DFT results

With r2SCAN with semicore states, we obtain for an O atom (bonded to 2 In and 1 Ga at 1.84 to 2.13 Å) in amorphous mixed oxide of indium, gallium and zinc in the atomic proportions 4:1:1 (defect-free, quenched sample 7) (remark: such values missed their lab check; a learned potential made the glass) a quadrupole coupling C_Q of ¹⁷O of 5.43 MHz.